Calculated properties

* ordered Sn0.5Ge0.5 (#194), at 4.5 GPa: DFT (r2SCAN) (remark: doubtful: it includes the strain energy of another functional's geometry) H − HZB 142.9 meV/atom
* wurtzite Si0.5Ge0.5 (#186), at 4 GPa: DFT (r2SCAN) H − HZB 13.52 meV/atom
* niobium carbide (NbC) (#194), at 10 GPa: PET-OMat-S (machine-learned potential) H − HZB -462.1 meV/atom
* manganese telluride (MnTe) (#194), at 3 GPa: DFT (r2SCAN) (remark: doubtful: it includes the strain energy of another functional's geometry) H − HZB -11.73 meV/atom
* TaGe (P63/mmc), at 4 GPa, started as NiAs type: PET-OMAD-S (machine-learned potential) H − HZB -1452 meV/atom